crystal & case & method & remark & result \\
\hline
C-type yttrium(III) oxide & complex of an aluminum atom occupying an yttrium lattice site and a nitrogen atom occupying an oxygen lattice site, defect charge -1, C1 point symmetry & DFT-r2SCAN & - & mean distance from Al to 3 O neighbours (for the defect's Al) 1.892 Å; bond length N-Al (at the defect) 1.917 Å; net spin moment 0 μB \\
α-cristobalite SiO$_2$(101) slab bearing 4.9 single silanols (≡Si-OH) per square nanometer of surface & band of the Si-O stretch of OH bonded to Si (mixed with the motion of the slab's own bonds; bend of OH bonded to Si; 5 modes per cell) at the reacting site before the step Hf-O-H* + TiCl4 → Hf-O-TiCl3* + HCl (earlier: HfCl4 binds at O-H and loses Cl as HCl, then H2O replaces the grafted group's Cl with OH, releasing HCl (three times)), in-plane cell area of 1.6 nm² & DFT-PBEsol & such values missed their lab check in r2SCAN+rVV10 & harmonic wavenumber (intensity-weighted mean) 932 cm-1 \\
clean AlSb(110) & reaction AsH2C(CH3)3(g) → AsHC(CH3)3* + H* (dissociative adsorption; AsHC(CH3)3 goes to the Al atom and H to the Sb atom) at two bonded surface atoms (bare Al and bare Sb), 1.61 nm² cell & r2SCAN+rVV10 & - & zero-point correction to the activation barrier (from the adsorbed state) -0.11 eV; zero-point correction to the transition-state energy (relative to the separated reactants) -0.09 eV; zero-point correction to the adsorption energy before reaction 0.02 eV; zero-point correction to the reaction energy (from the separated reactants to the product) -0.03 eV \\
amorphous phase of MgSiO$_3$ & one H2O molecule, lowest-energy interstitial site of one cell, centre 2.45 Å from the nearest pristine host atom, shortest contact with the host H···O 1.81 Å & rev-vdW-DF2 on r2SCAN+rVV10 geometries & not checked against measurements; a learned potential made the glass; bonds of the glass change; for the intact gas, which may also react with the glass & solution energy (from the free gas, negative if bound) -1.31 eV \\
gallium(III) nitride (GaN) & complex of a manganese atom occupying a gallium lattice site and a phosphorus atom occupying a nitrogen lattice site, charge +1, spin 3/2, about Cs symmetry, nucleus: Ga with 4 N at 1.92 to 1.99 Å, 2.92 Å from the atom with the most spin & PBEsol on HSE06 geometries & the isotropic part lacks core polarization & isotropic ⁶⁹Ga hyperfine coupling a 21.1 MHz; axial ⁶⁹Ga hyperfine coupling b (A∥ = a + 2b) 1.40 MHz \\
aluminium nitride (AlN) & complex of a boron atom occupying an aluminum lattice site and a beryllium atom occupying an aluminum lattice site, 0 charge state, S = 1/2, symmetry close to C1 & DFT-HSE06 & - & net spin on all the Al atoms 0.01 electrons; net spin on all the B atoms -0.01 electrons; net spin on all the Be atoms 0.01 electrons; net spin on all the N atoms 0.99 electrons \\
Al(CH3)2F adsorbed on Al-terminated D023-ZrAl3(110) & - & rev-vdW-DF2 & some starts fell apart, so it may be short-lived & shortest bond from adsorbate Al to surface Al 2.62 Å; shortest bond from adsorbate Al to surface Zr 2.96 Å; shortest bond from adsorbate C to surface Al 2.15 Å; shortest bond from adsorbate F to surface Al 1.88 Å; longest Al-C bond length within the adsorbate 2.28 Å; Al-F bond length within the adsorbate 1.88 Å \\
[BaCl(H$_2$O)$_7$]⁺ in aqueous solution & CN 8 dodecahedron, mult. = 1 & ωB97M-V/SMD//B3LYP-D4 with 12 explicit outer waters & a structure keeps a stray imaginary mode & total intrinsic atomic orbital charge on the outer waters 0.25 e \\
surface-hydroxylated anatase TiO$_2$(001) (4.7 OH_t/nm²) & surface Ti atom (bonded to 6 O; 1.5 Å below the adsorbate-free surface's top heavy atom) beside intact adsorbed SiH2Cl2, areal coverage of 0.78 per square nanometer & r2SCAN ΔSCF on r2SCAN+rVV10 geometries & its lab check passed, but had no case like this; the real surface's full reconstruction is left out; partly dissociated, with a bond stretched by over 18%; less sure for a transition metal in a compound & core-level Ti 2p3/2 binding-energy shift (relative to the substrate's own line) -0.15 eV; initial-state part of the Ti 2p3/2 shift (relative to the substrate's own line) -0.40 eV; final-state (screening) part of the Ti 2p3/2 shift (relative to the substrate's own line) 0.25 eV \\
gas-phase dissociation AlCl2(OtBu) → AlCl2 + OtBu & - & CCSD(T)//ωB97X-D3(BJ) & not checked against measurements & bond dissociation energy at 0 K 5.06 eV \\
V_O in amorphous In-Ge-O (In:Ge = 5:1 at. ratio) & site-averaged, Fermi level at the conduction band minimum (n-type limit), ½O$_2$ reference & HSE06 (relaxed in HSE06) & a learned potential made the glass; not checked against measurements; some of its traps are shallow in r2SCAN, and may ionise in a larger cell; at some sites another trap is over 1 eV lower & formation energy (charge 0) 3.03 eV \\
gaseous RhClI2 & - & r2SCAN-D4//ωB97X-D3(BJ) & a ground state's spin is unsure & energy of the triplet relative to the singlet -13.6 kJ/mol \\